First-principles data

PET-OMat-S (machine-learned potential) gives the lutetium scandium rhodium telluride LuScRh2Te2 (P-4m2) a C44 of 58.02 GPa, a Poisson's ratio (Voigt–Reuss–Hill average) of 0.287, a vL (polycrystal) of 4.574 km s⁻¹, a transverse sound velocity vt of the polycrystalline aggregate of 2.502 km s⁻¹ and an elastic-constant Debye temperature TD of 298.4 K.

SevenNet-0 (machine-learned potential) gives the tin magnesium fluoride SnMg2F6 (P-62m) a C44 of 19.03 GPa, a Poisson's ratio (Voigt–Reuss–Hill average) of 0.329, a vL (polycrystal) of 4.847 km s⁻¹, a transverse sound velocity vt of the polycrystalline aggregate of 2.447 km s⁻¹ and an elastic-constant Debye temperature TD of 339.2 K.

MACE-MPA-0 (machine-learned potential) gives the iron tin silicide Fe6SnSi (P4/mmm) a C44 of 109.4 GPa, a Poisson's ratio (Voigt–Reuss–Hill average) of 0.337, a vL (polycrystal) of 5.789 km s⁻¹, a transverse sound velocity vt of the polycrystalline aggregate of 2.872 km s⁻¹ and an elastic-constant Debye temperature TD of 414.2 K.

PET-OMat-S (machine-learned potential) predicts that LaLuN2 (P4/mmm) has a C44 of 95.46 GPa, a Poisson's ratio (Voigt–Reuss–Hill average) of 0.230, a vL (polycrystal) of 5.442 km s⁻¹, a transverse sound velocity vt of the polycrystalline aggregate of 3.223 km s⁻¹ and an elastic-constant Debye temperature TD of 420.0 K.

MEAM (force field) predicts that intermetallic Cr4Fe (I4/m) has a C44 of 107.5 GPa, a Poisson's ratio (Voigt–Reuss–Hill average) of 0.272, a vL (polycrystal) of 6.662 km s⁻¹, a transverse sound velocity vt of the polycrystalline aggregate of 3.728 km s⁻¹ and an elastic-constant Debye temperature TD of 541.2 K.

SevenNet-l3i5+D3(BJ) (machine-learned potential) predicts that the barium aluminum zirconium oxide BaAl2ZrO6 (R-3) has a C44 of 24.72 GPa, a Poisson's ratio (Voigt–Reuss–Hill average) of 0.300, a vL (polycrystal) of 6.303 km s⁻¹, a transverse sound velocity vt of the polycrystalline aggregate of 3.369 km s⁻¹ and an elastic-constant Debye temperature TD of 457.6 K.

PET-OMat-S (machine-learned potential) gives the hafnium titanium chromium nitride HfTi2Cr2N5 (R-3m) (remark: not the ground state) a C44 of 157.3 GPa, a Poisson's ratio (Voigt–Reuss–Hill average) of 0.236, a vL (polycrystal) of 7.382 km s⁻¹, a transverse sound velocity vt of the polycrystalline aggregate of 4.339 km s⁻¹ and an elastic-constant Debye temperature TD of 672.0 K.

r2SCAN gives the barium iridium scandium oxide Ba2IrScO6 (Fm-3m) a C44 of 85.60 GPa, a largest local spin magnetic moment μ_spin of 1.115 Bohr magnetons, a Poisson's ratio (Voigt–Reuss–Hill average) of 0.263, a vL (polycrystal) of 6.212 km s⁻¹, a transverse sound velocity vt of the polycrystalline aggregate of 3.520 km s⁻¹ and an elastic-constant Debye temperature TD of 488.1 K.

PET-OMAD-S (machine-learned potential) predicts that the aluminum gallium nitride AlGaN2 (P3m1) has a C44 of 92.38 GPa, a Poisson's ratio (Voigt–Reuss–Hill average) of 0.262, an empirically estimated Vickers hardness of 16.08 GPa, a vL (polycrystal) of 8.345 km s⁻¹, a transverse sound velocity vt of the polycrystalline aggregate of 4.741 km s⁻¹ and an elastic-constant Debye temperature TD of 707.1 K.

MACE-MPA-0 (machine-learned potential) gives intermetallic NiAuSn (I4/mmm) a C44 of 13.21 GPa, a Poisson's ratio (Voigt–Reuss–Hill average) of 0.400, a vL (polycrystal) of 3.194 km s⁻¹, a transverse sound velocity vt of the polycrystalline aggregate of 1.306 km s⁻¹ and an elastic-constant Debye temperature TD of 168.6 K.

PET-OMat-S+D3(BJ) (machine-learned potential) gives S7SeSn2Zr2 (P3m1) a C44 of 11.74 GPa and a Poisson's ratio (Voigt–Reuss–Hill average) of 0.239.

MACE-MPA-0 (machine-learned potential) gives intermetallic CrWPt6 (P-6m2) a C44 of 67.20 GPa, a Poisson's ratio (Voigt–Reuss–Hill average) of 0.341, a vL (polycrystal) of 4.430 km s⁻¹, a transverse sound velocity vt of the polycrystalline aggregate of 2.179 km s⁻¹ and an elastic-constant Debye temperature TD of 294.1 K.

PBEsol gives ClO6SrTl (P312) a C44 of 31.00 GPa, a Poisson's ratio (Voigt–Reuss–Hill average) of 0.337, a vL (polycrystal) of 4.748 km s⁻¹, a transverse sound velocity vt of the polycrystalline aggregate of 2.357 km s⁻¹ and an elastic-constant Debye temperature TD of 329.4 K.

MACE-MPA-0 (machine-learned potential) gives the lanthanum indium gallium nitride La4InGaN2 (P-6m2) (lattice fixed to that of Sc4InGaN2) a C44 of 95.67 GPa, a Poisson's ratio (Voigt–Reuss–Hill average) of 0.447, a vL (polycrystal) of 5.626 km s⁻¹, a transverse sound velocity vt of the polycrystalline aggregate of 1.741 km s⁻¹ and an elastic-constant Debye temperature TD of 231.3 K.

MACE-MPA-0 (machine-learned potential) gives CdZn2Se3 (P3m1) a C44 of 15.47 GPa, a Poisson's ratio (Voigt–Reuss–Hill average) of 0.329, a vL (polycrystal) of 3.816 km s⁻¹, a transverse sound velocity vt of the polycrystalline aggregate of 1.928 km s⁻¹ and an elastic-constant Debye temperature TD of 217.9 K.

SevenNet-0 (machine-learned potential) gives Mn2PbSeTe2 (P3m1) (remark: not the ground state) a C44 of 3.13 GPa, a Poisson's ratio (Voigt–Reuss–Hill average) of 0.410, a vL (polycrystal) of 2.925 km s⁻¹, a transverse sound velocity vt of the polycrystalline aggregate of 1.140 km s⁻¹ and an elastic-constant Debye temperature TD of 119.3 K.

When Ag (Fm-3m) is measured, the C44 is 46.12 GPa (fcc, single crystal, 300 K), the Poisson's ratio is 0.38 (298 K), the longitudinal speed of sound is 3700 m/s (298 K, approximate typical value), the transverse speed of sound is 1.59 km/s (polycrystal, 293 K) and the Debye temperature is 225 K (fcc, bulk value). r2SCAN gives Ag a C44 of 45.96 GPa, a Poisson's ratio (Voigt–Reuss–Hill average) of 0.369, a vL (polycrystal) of 3.742 km s⁻¹, a transverse sound velocity vt of the polycrystalline aggregate of 1.705 km s⁻¹ and an elastic-constant Debye temperature TD of 221.2 K.

MACE-MPA-0 (machine-learned potential) predicts that intermetallic LaMn2Sn2 (I4/mmm) (remark: not the ground state) has a C44 of 38.91 GPa, a Poisson's ratio (Voigt–Reuss–Hill average) of 0.297, a vL (polycrystal) of 3.957 km s⁻¹, a transverse sound velocity vt of the polycrystalline aggregate of 2.127 km s⁻¹ and an elastic-constant Debye temperature TD of 248.3 K.

SevenNet-l3i5 (machine-learned potential) gives Ga3In4N6Sb (R3m) a C44 of 19.63 GPa, a Poisson's ratio (Voigt–Reuss–Hill average) of 0.365, a vL (polycrystal) of 4.707 km s⁻¹, a transverse sound velocity vt of the polycrystalline aggregate of 2.170 km s⁻¹ and an elastic-constant Debye temperature TD of 287.4 K.

SevenNet-l3i5 (machine-learned potential) predicts that intermetallic TiNi7 (P-6m2) (lattice fixed to that of VNi7) has a C44 of 64.72 GPa, a Poisson's ratio (Voigt–Reuss–Hill average) of 0.356, a vL (polycrystal) of 6.053 km s⁻¹, a transverse sound velocity vt of the polycrystalline aggregate of 2.863 km s⁻¹ and an elastic-constant Debye temperature TD of 433.1 K.

PET-OMat-S (machine-learned potential) predicts that the scandium platinum arsenide ScPt5As (P4/mmm) (lattice fixed to that of YPt5As) has a C44 of 43.92 GPa, a Poisson's ratio (Voigt–Reuss–Hill average) of 0.339, a vL (polycrystal) of 3.719 km s⁻¹, a transverse sound velocity vt of the polycrystalline aggregate of 1.835 km s⁻¹ and an elastic-constant Debye temperature TD of 236.8 K.

PBEsol predicts that intermetallic ZnPd2In (Fm-3m) has a C44 of 62.60 GPa and a Poisson's ratio (Voigt–Reuss–Hill average) of 0.430.

PET-OMat-S (machine-learned potential) predicts that UCu2Si2 (P4/nmm) has a C44 of 62.02 GPa, a Poisson's ratio (Voigt–Reuss–Hill average) of 0.306, a vL (polycrystal) of 4.648 km s⁻¹, a transverse sound velocity vt of the polycrystalline aggregate of 2.458 km s⁻¹ and an elastic-constant Debye temperature TD of 326.2 K.

MACE-MPA-0 (machine-learned potential) gives Zr2InC MAX phase (P63/mmc) a C44 of 70.53 GPa, a Poisson's ratio (Voigt–Reuss–Hill average) of 0.261, a vL (polycrystal) of 5.630 km s⁻¹, a transverse sound velocity vt of the polycrystalline aggregate of 3.203 km s⁻¹ and an elastic-constant Debye temperature TD of 401.8 K.